Calculations on CoAg [No. 164] with PBE yield a density of states within about 0.2 eV of the Fermi level of 0.611 states/eV per atom, a mean Fermi velocity of 4.653 10⁵ m/s, a spin polarisation near the Fermi level of -51.34 %, a largest spin moment on one atom of 1.738 μB, a Drude plasma energy (mean over directions) of 6.365 eV and a Drude plasma energy (in the basal plane) of 6.671 eV.